gas-phase dissociative ionization e⁻ + InMe2(O2CH) → InMe(O2CH)⁺ + CH3 + 2 e⁻ / B2GP-PLYP-D3(BJ)//ωB97X-D3(BJ) (remark: not checked against measurements) / 0 K thermochemical threshold energy 9.47 eV